Calculated properties

thermal ALD of Rh on Rh(111) using CpRh(butadiene) followed by H2, doses: 10 Pa for 2 s then 100 Pa for 10 s, with 5 s purges; a mean-field microkinetic model on RPBE//rev-vdW-DF2 (worse than guessing on published processes) (remark: this model missed its lab check; the precursor already loosens a ligand as it lands; the model has no sink for the precursor's carbon, so any that stays limits growth; no growth of Rh, with solid C favoured; that may be false, as this functional puts deposition too far uphill; not yet steady); net growth per cycle (GPC) of Rh at 100 °C 0.15 atoms/nm²